Simulation summary

compound & symmetry & system & functional & result \\
\hline
ZnMn2F6 & P42/mnm & (001) surface, ending in half a plane of ZnF2 over MnF2 & r2SCAN+U & outer atoms move out from slab middle (Zn) -0.31 Å; outer atoms move out from slab middle (F) -0.05 Å \\
monoclinic LaSiP$_{3}$(102) surface & P2$_{1}$/c, monoclinic & terminated by 0.5 P (out of SiP) over La, P, SiP$_{0.5}$ (out of SiP) and P & DFT (r2SCAN) & outer atoms move out from slab middle (P) -0.44 Å \\
cubic ThBi(111) surface & Pm$\bar{3}$m, cubic & terminated by a half-occupied layer of Bi over Th & r2SCAN+rVV10 & outer atoms move out from slab middle (Bi) 0.05 Å \\
tetragonal Cs$_{2}$CuF$_{6}$(100) surface & I4/mmm, tetragonal & terminated by 2 F over Cs$_{2}$CuF$_{2}$ & DFT (r2SCAN) & outer atoms move out from slab middle (F) -0.15 Å \\
orthorhombic HfTi$_{2}$N(100) surface & Cmmm, orthorhombic & terminated by HfTi$_{2}$N over HfTi$_{2}$N & DFT (r2SCAN) & outer atoms move out from slab middle (Ti) -0.03 Å; outer atoms move out from slab middle (Hf) -0.11 Å; outer atoms move out from slab middle (N) 0.10 Å \\
Er3CuSnS7 & P63 & (10-10) surface, ending in half a plane of Cu over S & DFT (r2SCAN) & outer atoms move out from slab middle (Cu) -0.79 Å \\
triclinic RbMnCl$_{3}$·2H$_{2}$O(001) surface & P$\bar{1}$, triclinic & terminated by H over Cl & r2SCAN+U & outer atoms move out from slab middle (H) 0.07 Å \\
orthorhombic BaIrIn$_{4}$(001) surface & Pmma, orthorhombic & terminated by Ba over 2 In & DFT (r2SCAN) & outer atoms move out from slab middle (Ba) -0.06 Å \\
orthorhombic Y$_{11}$Ni$_{4}$In$_{9}$(110) surface & Cmmm, orthorhombic & terminated by a half-occupied layer of Y over YIn & DFT (r2SCAN) & outer atoms move out from slab middle (Y) -0.03 Å \\
orthorhombic ScAu$_{3}$(100) surface & Pmmn, orthorhombic & terminated by ScAu$_{3}$ over ScAu$_{3}$ & DFT (r2SCAN) & outer atoms move out from slab middle (Sc) -0.13 Å; outer atoms move out from slab middle (Au) 0.03 Å \\
orthorhombic Ba$_{2}$LaInTe$_{5}$(010) surface & Cmc2$_{1}$, orthorhombic & terminated by LaTe over Te & r2SCAN+rVV10 & outer atoms move out from slab middle (Te) 0.09 Å; outer atoms move out from slab middle (La) -0.21 Å \\
B2 PdIn(111) surface & - & terminated by a half-occupied layer of Pd over In & DFT (r2SCAN) & outer atoms move out from slab middle (Pd) -0.41 Å \\
C15 LuFe2 & Fd-3m & (111) surface, ending in half a plane of Fe over Lu & DFT (r2SCAN) & outer atoms move out from slab middle (Fe) -0.24 Å \\
orthorhombic Rb$_{5}$GeP$_{3}$(101) surface & Pnma, orthorhombic & terminated by RbP over 2 Rb & r2SCAN+rVV10 & outer atoms move out from slab middle (P) -0.23 Å; outer atoms move out from slab middle (Rb) 0.57 Å \\
rhombohedral CrF$_{3}$(11$\bar{2}$0) surface & R$\bar{3}$c, rhombohedral & terminated by 2 F over F & r2SCAN+U & outer atoms move out from slab middle (F) 0.24 Å \\
orthorhombic Al$_{4}$CO$_{4}$(010) surface & Cmc2$_{1}$, orthorhombic & terminated by O (out of CO) over C (out of CO) and 2 Al & DFT (r2SCAN) & outer atoms move out from slab middle (O) -0.38 Å \\